Formula, Space group, System, Theory, Remark, Result
wurtzite Al₀.₆₇Sc₀.₃₃N doped with 8.33% Ga on the cation sites, -, "stress-free, one quasi-random Al28Sc16Ga4N48 cell, single domain", HSE06, not checked against measurements, stiffness coefficient C11 312 GPa; stiffness coefficient C12 149 GPa; stiffness coefficient C13 132 GPa; stiffness coefficient C33 211 GPa; stiffness coefficient C44 101 GPa
bare (111)-oriented iridium surface, -, "O atom (bonded to C, and to Ir of the surface; accepting an H bond from O) of intact adsorbed acetylacetone (enol), coverage 0.98 per nm²", RPBE ΔSCF on r2SCAN+rVV10 geometries, "its lab check passed, but had no case like this", "O 1s binding energy (referenced to the Fermi level, calibrated to one measured line) 530.40 eV"
"Ru (0001), bare", -, "reaction Hf(NEtMe)4 → C12H31HfN4* + H* (by C-H scission; Hf(NEtMe)4 = tetrakis(ethylmethylamido)hafnium) at a full inhibitor layer of aniline (bound by aniline → C6H6N* + ½ H2; 1.9 per nm²), 1.57 nm² cell, gas at 10 Pa", transition-state theory on rev-vdW-DF2//r2SCAN+rVV10, not checked against measurements; with estimated vibrations, base-10 logarithm of the unimolecular rate constant from the adsorbed state in s⁻¹ at 250 °C 3.2
Si2N2O, Cmc21, "N on O's site next to a vacancy of O, charge +2, spin 1/2, about Cs symmetry, nucleus: Si with 1 O at 1.62 Å and 3 N at 1.71 to 1.73 Å, 3.88 Å from the atom with the most spin, mean of 2 alike", HSE06, the isotropic part lacks core polarization, isotropic hyperfine constant a(²⁹Si) 1.36 MHz; ²⁹Si anisotropic hyperfine parameter b (with A∥ = a + 2b) -0.30 MHz
reaction SiN(C(CH3)(NCH(CH3)2))(CH(CH3)2)* → iPr-amd* + Si* on Si-terminated CoSi2(111), -, "iPr-amd: N,N'-diisopropylacetamidinate", RPBE//rev-vdW-DF2, not checked against measurements, "reaction energy E_rxn, non-interacting separate adsorbates 1.13 eV"
dissociation of gaseous Co(CO)₂(NO)(OH₂) into Co(CO)(NO)(OH₂) and CO, -, -, ωB97M-V//ωB97X-D3(BJ), not checked against measurements; spin-contaminated, bond dissociation energy (BDE) at 0 K 1.00 eV
an isolated pair of neutral Sr and Te atoms, -, "lowest electronic state found, head-on collision, by centre-of-mass energy", scalar-relativistic CCSD(T), not checked against measurements, closest-approach distance at 1000 eV 0.700 angstrom; closest-approach distance at 3000 eV 0.492 angstrom
breakdown of Al(C₂H₅)₃ already adsorbed on Al/Ir-terminated IrAl(110) into Al(C₂H₅)₂* and C₂H₅*, -, -, optB88-vdW//rev-vdW-DF2, this method puts whole depositions too far uphill; a bond is so stretched that an adsorbate may be little more than its pieces, "reaction energy E_rxn, non-interacting separate adsorbates -0.36 eV"